Simulation summary

crystal & symmetry & functional & result \\
\hline
(C6H8N4)Cl2 & C2/m & r²SCAN+rVV10 & nearest neighbours (H–N) 1.04 Å; nearest neighbours (C–H) 1.08 Å; nearest neighbours (C–N) 1.34 Å; nearest neighbours (H–Cl) 2.04 Å \\
AuNi$_{2}$Sc & P4/mmm & r2SCAN & nearest neighbours (Ni–Au) 2.68 Å; nearest neighbours (Sc–Ni) 2.68 Å \\
La4RuSeS2 & P2/m & r²SCAN+rVV10 & field gradient Vzz (Ru) 13.4 ×10²¹ V/m²; field gradient's asymmetry (Ru) 0.11; quadrupole coupling size (Ru) 149 MHz; highest NQR line (Ru) 44.5 MHz; field gradient Vzz (Se) -3.77 ×10²¹ V/m²; field gradient's asymmetry (Se) 0.67 \\
Au$_{2}$SnZn$_{2}$ & I4/mmm & r2SCAN & absorption of a small sphere in water (400 to 700 nm) 11 μm²/μm³; absorption of a small sphere in water (700 to 1350 nm) 2.2 μm²/μm³ \\
C14H32N6 & P-1 & r²SCAN+rVV10 & bulk over shear modulus 1.77; longitudinal sound speed 4.50 km/s; transverse sound speed 2.55 km/s; mean sound speed 2.84 km/s; Debye temperature 436 K; minimum lattice thermal conductivity 1.4 W/(m K) \\
O$_{13}$S$_{4}$Sr & C2/c & r2SCAN & electrons per atom (filled shells, S 3p) 1.3; band centre from the valence band top (filled shells, S 3p) -6.17 eV; electrons per atom (filled shells, O 2p) 4.7; band centre from the valence band top (filled shells, O 2p) -3.01 eV \\
CoOsP$_{2}$Rb & I$\bar{4}$m2 & HSE06 & calculated band gap 0.00 eV \\
NaSe$_{2}$V & R$\bar{3}$m & r2SCAN & calculated whole band gap of the insulating spin 1.25 eV \\
Y4CuS3 & Cmmm & r2SCAN & elastic constant (C11) 132 GPa; elastic constant (C12) 37.9 GPa; elastic constant (C13) 85.3 GPa; elastic constant (C22) 179 GPa; elastic constant (C23) 28.8 GPa; elastic constant (C33) 150 GPa \\
Ba$_{2}$F$_{11}$RbV$_{2}$ & I4/mmm & r²SCAN+U & electron mass (in the ab plane) 17 m_e \\
AgSO4·H2O & P-1 & r2SCAN & shear modulus 15.9 GPa; Young's modulus 41.3 GPa; Poisson ratio 0.30; density 3.65 g/cm³; hydrostatic bulk modulus 32.3 GPa; universal anisotropy index 1.3 \\
HfScZn$_{3}$ & Cmcm & r2SCAN & states at the Fermi level per eV per atom of its element (Sc 3d) 1.37; states at the Fermi level per eV per atom of its element (Hf 5d) 1.37; states at the Fermi level per eV per atom of its element (Zn 3d) 0.020 \\
Ac2Zr2O7 & Fd-3m & r2SCAN & energy above hull 0.0 meV/atom; cohesive energy 7.25 eV/atom; density 7.45 g/cm³; formation energy with spin-orbit coupling -3.770 eV/atom \\
Ba$_{2}$CaO$_{14}$Si$_{4}$V$_{2}$ & P1 & r²SCAN+U & mean Bader charge (Ba) 1.66 e; mean Bader charge (Ca) 1.61 e; mean Bader charge (V) 1.90 e; mean Bader charge (Si) 3.32 e; mean Bader charge (O) -1.57 e \\
NbO$_{6}$SrTe & P$\bar{3}$1c & r2SCAN & plasma frequency 1.53 eV; rms Fermi velocity 1.84 ×10⁵ m/s; resistivity times mean free path 40.4 ×10⁻¹⁶ Ω m²; lowest plasma frequency 0.34 eV; highest plasma frequency 1.86 eV; resistivity times mean free path along best axis 27.6 ×10⁻¹⁶ Ω m² \\
Bi$_{2}$I$_{2}$SSe & Pm & r²SCAN+rVV10 & energy above hull 22 meV/atom; cohesive energy 2.77 eV/atom; density 6.13 g/cm³; formation energy with spin-orbit coupling -0.373 eV/atom \\
Ba2CeNpS6 & P21/c & r²SCAN+rVV10 & field gradient Vzz (Ba) -4.50 ×10²¹ V/m²; field gradient's asymmetry (Ba) 0.22; quadrupole coupling size (Ba) 25.7 MHz; highest NQR line (Ba) 12.9 MHz \\
SrCa6Mg & R-3m & r2SCAN & quadrupole coupling size (Ca) 0.868 MHz; highest NQR line (Ca) 0.185 MHz; field gradient Vzz (Mg) 0.74 ×10²¹ V/m²; field gradient's asymmetry (Mg) 0.00; quadrupole coupling size (Mg) 3.55 MHz; highest NQR line (Mg) 1.07 MHz \\
Ir$_{3}$Mn & I4/mmm & r2SCAN & nearest neighbours (Ir–Ir) 2.70 Å; nearest neighbours (Mn–Ir) 2.70 Å \\
Co$_{2}$Ni$_{4}$Zn & C2/m & r2SCAN & log moment slope with log volume 0.67; hydrostatic bulk modulus 200 GPa \\
V3Co5 & Cmmm & r2SCAN & unscreened plasma energy of free electrons 2.60 eV; least unscreened plasma energy over polarisations 2.37 eV; lowest plasmon 16.02 eV; sunlight absorbed by an opaque piece 42 %; daylight through a 10 nm film 15 %; width of hyperbolic range 0.00 eV \\
Mn$_{2}$NZn & C2/m & r2SCAN & elastic constant (C11) 229 GPa; elastic constant (C12) 40.3 GPa; elastic constant (C13) 39.6 GPa; elastic constant (C22) 224 GPa; elastic constant (C23) 44.8 GPa; elastic constant (C33) 222 GPa \\
CaLaPtSi$_{3}$ & Fmmm & r2SCAN & elastic constant (C44) 39.1 GPa; elastic constant (C55) 76.0 GPa; elastic constant (C66) 51.9 GPa \\
B$_{2}$CoIrSc & I$\bar{4}$m2 & r2SCAN & interband ε2 (0.5 eV) 37; interband ε2 (0.75 eV) 33; interband ε2 (1 eV) 18; interband ε2 (1.25 eV) 15; interband ε2 (1.5 eV) 14; interband ε2 (2 eV) 20 \\
Pt$_{4}$RuW & C2/m & r2SCAN & elastic constant (C46) -35.4 GPa \\
PSb$_{2}$Y$_{3}$ & P$\bar{3}$m1 & r²SCAN+rVV10 & formation energy -1.53 eV per atom \\
AlNSc$_{2}$ & P6$_{3}$/mmc & r2SCAN & unscreened plasma energy of free electrons 4.22 eV; least unscreened plasma energy over polarisations 2.31 eV; lowest plasmon 13.35 eV; sunlight absorbed by an opaque piece 48 %; daylight through a 10 nm film 33 %; width of hyperbolic range 0.16 eV \\
Cd$_{2}$FeO$_{6}$Sb & R3 & r²SCAN+U & electron effective mass 0.29 electron masses \\
Ir$_{2}$ScY$_{2}$ & C2/m & r2SCAN & field gradient Vzz (Sc) 0.47 ×10²¹ V/m²; field gradient's asymmetry (Sc) 0.37; quadrupole coupling size (Sc) 2.48 MHz; highest NQR line (Sc) 0.523 MHz \\
F$_{6}$GeSn & C2/c & r²SCAN+SOC & valence spin splitting 0.00 meV; valence spin splitting coefficient α 0.00 eV Å; conduction spin splitting 0.00 meV; conduction spin splitting coefficient α 0.00 eV Å \\
Ag$_{2}$F$_{8}$FeSr & P2/m & r²SCAN+U & field gradient Vzz (Fe) 4.44 ×10²¹ V/m²; field gradient's asymmetry (Fe) 0.29 \\
BaNSbSr$_{2}$ & P4/mmm & HSE06 & calculated least direct gap 0.40 eV; calculated band gap with spin-orbit coupling 0.38 eV; calculated least direct gap with spin-orbit coupling 0.38 eV \\